formula; symmetry; system; theory; remark; defect formation enthalpy ΔHf [eV]
LaMnF5; C2/c; neutral F-site vacancy (V_F) (next to 1 Mn), 28-atom supercell, elemental reference states; DFT (r2SCAN); not the ground state; 6.35
Ba2Ag4SnGe3; P-4m2; neutral Ag-site vacancy (V_Ag) (site 3 of 3), 40-atom supercell, elemental reference states; rVV10; doubtful: it includes the strain energy of another functional's geometry; 0.55
ZrNi3Ge2; P63/mmc; neutral Zr-on-Ni antisite (7-fold site), 36-atom cell, from the pure elements; MACE-MPA-0 (machine-learned potential); -; 1.70
Fe2ZnAl; P4/mmm; neutral Zn antisite on the Fe site (Zn_Fe), 32-atom supercell, elemental reference states; r2SCAN+rVV10; doubtful: it includes the strain energy of another functional's geometry; 0.30
Mg5P8; C2/m; neutral P vacancy (site 3 of 3), 26-atom cell, P-rich; SevenNet-l3i5 (machine-learned potential); -; 0.90
Ag12Zn3Al; P4/mmm; neutral Zn-site vacancy (V_Zn) (site 2 of 2), 32-atom supercell, elemental reference states; MACE-MPA-0 (machine-learned potential); -; 0.80
Sc2TiGa9; P4/mmm; neutral Ti antisite on the Ga site (Ti_Ga) (site 3 of 4), 24-atom supercell, elemental reference states; BEEF-vdW; doubtful: it includes the strain energy of another functional's geometry; 0.34
Ca4Ni3Bi8; P-4m2; neutral Bi-site vacancy (V_Bi) (site 1 of 4), 30-atom supercell, elemental reference states; optB88-vdW; doubtful: it includes the strain energy of another functional's geometry; 0.79
Ca2VMnO7; Cm; neutral Ca interstitial (Ca_i), 33-atom supercell, elemental reference states; DFT (PBEsol); -; -3.21
Sc4Au3Ge; R-3m; neutral Sc-site vacancy (V_Sc) (14-fold site), 32-atom supercell, elemental reference states; PET-OMat-S (machine-learned potential); -; 1.59
Y3Sc2In3N8; C2/m; neutral In-site vacancy (V_In) (site 1 of 2), 32-atom supercell, elemental reference states; DFT (PBEsol); doubtful; 5.20
CdZn3S2Se2; R3m; neutral Zn vacancy (next to 4 S), 32-atom cell, from the pure elements; hybrid DFT (HSE06); doubtful: it includes the strain energy of another functional's geometry; 5.22
Mg4Pt5Sn6; Cm; neutral Mg-on-Pt antisite (site 4 of 5), 45-atom cell, from the pure elements; hybrid DFT (HSE06); doubtful: it includes the strain energy of another functional's geometry; 2.71
TaZrS4; P2/m; neutral S-site vacancy (V_S) (next to 1 Ta and 2 Zr), 24-atom supercell, elemental reference states; HSE06+D3(BJ); doubtful: it includes the strain energy of another functional's geometry; 3.76
RhCo2Ni3Al6; P4/mmm; neutral Ni-site vacancy (V_Ni) (site 1 of 2), 48-atom supercell, elemental reference states; DFT (PBEsol); -; 1.23
Sr2Au4Zn3Ga; P-4m2; neutral Ga antisite on the Au site (Ga_Au) (site 2 of 3), 30-atom supercell, elemental reference states; hybrid DFT (HSE06); doubtful: it includes the strain energy of another functional's geometry; 0.40
Zn2In3; P63/mmc; neutral In-on-Zn antisite, 30-atom cell, Zn-rich; DFT (r2SCAN); doubtful; 0.09
Sn2Ge5Si; Pmm2; neutral Sn-on-Ge antisite (site 1 of 5), 32-atom cell, from the pure elements; DFT (r2SCAN); -; 0.22
Li3IrO4; P-1; neutral O vacancy (next to 2 Ir and 4 Li), 32-atom cell, from the pure elements; DFT (PBEsol); -; 3.10
Ba2Pd3In; R-3m; neutral In-site vacancy (V_In), 24-atom supercell, elemental reference states; DFT-LDA; doubtful: it includes the strain energy of another functional's geometry; 2.00
Ca2Au3Ga4Al; P-4m2; neutral O interstitial, 30-atom cell, from the pure elements; SevenNet-0 (machine-learned potential); -; -2.94
TiNiSi; P-62m; neutral Ti-site vacancy (V_Ti), 27-atom supercell, elemental reference states; DFT (r2SCAN); -; 2.96
ScPb2BiO6; P21/c; neutral Bi-site vacancy (V_Bi), 40-atom supercell, elemental reference states; DFT (r2SCAN); -; 5.88
Pd7BiAs2; Fmmm; neutral Pd antisite on the As site (Pd_As), 30-atom supercell, elemental reference states; PET-OMat-S (machine-learned potential); doubtful; 1.58